Computed values

| Formula | Space group | Case | Method | Remark | E<sub>vac</sub> − E<sub>VBM</sub> [eV] |
|---|---|---|---|---|---|
| Bi2SO6 | C2/c | (001) surface, 7.8 Å film | HISS | - | 7.53 |
| CdHg<sub>4</sub>ZnS<sub>6</sub> | No. 8 | (010) slab, 18.4 Å slab | HSE06 hybrid DFT | - | 6.33 |
| InMnF<sub>3</sub> | No. 12 | (100) slab, 21.6 Å slab | GGA-PBEsol | not the ground state | 4.20 |
| ZnMoO4 | - | sheet | HISS | - | 9.47 |